DFT results

monoclinic ferrocene (C₁₀H₁₀Fe), P = 2 GPa / HSE06+D3 / maximum distance from Fe to its first-shell neighbors: 2.042 angstrom / relative volume change: -12.30 %
ordered Ga₀.₅Al₀.₅P₀.₅Sb₀.₅ (P3m1, no. 156) / GGA-PBEsol / formation energy: -0.17 eV/atom
AgBC₄N₄ (P-43m, no. 215) / GAM / onset energy of strong light absorption (abs. coeff. 10/μm): 4.717 eV / reflectance (589 nm): 6.269 % / refractive index at a wavelength of 589 nm: 1.668 / Im(ñ) at 589 nm: 0.000 / refractive index at a wavelength of 193 nm: 2.007 / Im(ñ) at 193 nm: 0.014
WMn2Ge (P4/mmm) / GGA-PBEsol / elastic modulus C13: 182.9 GPa / elastic modulus C33: 453.7 GPa / elastic modulus C44: 87.28 GPa / polycrystalline Poisson's ratio ν (Hill average): 0.325 / longitudinal wave velocity of the polycrystalline aggregate: 5.790 km/s / polycrystalline transverse sound velocity: 2.948 km/s
Rb2NaFeBr6 (Immm), spins up-up-down / B3LYP / total magnetic moment per atom: 0.17 μB/atom
ZrMnPt₂ intermetallic (Pmmm, no. 47) / MS-B86bl (remark: not the ground state) / formation energy: -0.81 eV/atom
ordered Cs₁.₅Rb₀.₅IrClBr₅ (Pmm2, no. 25), P = 8 GPa / HSE12 (remark: doubtful: the run may have ended in a false, metastable or unconverged electronic or spin state) / theoretical band gap: 0.00 eV
Mn6Ge2P (P-62m), spins ferromagnetic / GGA-PBEsol / formation energy: -0.29 eV/atom
stannite CuMn₂InSe₄ / GGA-PBEsol / volume: 23.5 Å3/atom
TiBi (P63/mmc), started as NiAs type / r²SCAN / mass density: 8.937 g/cm3 / average nearest-neighbor distance: 2.885 angstrom / unit cell dimension a: 4.210 angstrom / unit cell dimension c: 6.219 angstrom / smallest separation between any bismuth atom and another atom: 2.885 angstrom
RuCo₂Ni intermetallic (Cm, no. 8), P = 16 GPa / GGA-PBEsol / unit cell dimension a: 8.123 angstrom / lattice parameter b: 2.470 angstrom / unit cell dimension c: 4.248 angstrom / mass density: 10.99 g/cm3 / average nearest-neighbor distance: 2.423 angstrom / shortest Ru–X distance (X in the first shell): 2.444 angstrom
cobalt platinum silicide CoPtSi₂ (Pmc2₁, no. 26) / r²SCAN / bulk modulus K: 202 GPa